| crystal | symmetry | system | method | remark | result |
|---|---|---|---|---|---|
| Au3InSbBi | P21/m | neutral Bi vacancy, 24-atom cell | HSE03 | - | density of states within about 0.4 eV of the Fermi level 0.360 states/eV per atom |
| TaRhP(001) surface | No. 62 | 14.3 Å slab | HSE06 | - | work function 4.4 eV |
| Sb4S2SeTe3 | No. 8 | ultrathin sheet, 1 monolayer | mTASK | - | hole mass (harmonic mean over directions) 0.590 m_e |
| Ti3MoC4(100) surface | No. 139 | 4.3 Å slab | r2SCAN | - | density of states within about 0.2 eV of the Fermi level 0.386 states/eV per atom |
| TlGeVCl6 | No. 149 | cadmium substituting for thallium (Cd_{Tl}), 16.7% Cd doping | PBEsol | - | net spin moment of the cell 13 μB; largest spin moment on one atom 1.924 μB |
| Na2PbCdCl6 | No. 146 | neutral missing sodium atom (v_{Na}) (site 1 of 2), 30-atom host supercell, chemical potentials taken from the elemental phases | PET-OMat-S (machine-learned potential) | - | formation energy 3.9 eV |
| BaInGaO4 | No. 74 | - | PBEsol+D3 | doubtful: it includes the strain energy of another functional's geometry | formation energy -2.2 eV per atom |
| YRhPt | No. 74 | neutral missing platinum atom (v_{Pt}), periodic cell with 36 atoms | r2SCAN+SOC | - | density of states within about 0.4 eV of the Fermi level 0.698 states/eV per atom |
| GeSeTe | No. 11 | ultrathin sheet, 1 monolayer | HSE06 | - | calculated smallest direct gap 0.439 eV |
| Ni2Si | Fm-3m | (111) surface, 9.1 Å film | MACE-MPA-0 (machine-learned potential) | - | surface energy 1.4 J/m² |
| Ba3SrNb2O9 | No. 164 | gold substituting for niobium (Au_{Nb}), 1 in every 4 substituted | r2SCAN | doubtful: two programs disagree under PBEsol | substitution energy 10.9 eV |
| Pt5Ni3Cu8 | No. 12 | palladium substituting for platinum (Pd_{Pt}) (site 1 of 3), 1 in every 15 substituted | r2SCAN | - | lattice constant a 8.581 Å; lattice constant b 2.676 Å; lattice constant c 17.95 Å; mean distance from the doped site to its 12 nearest neighbours 2.640 Å; change in volume per atom -0.099 % |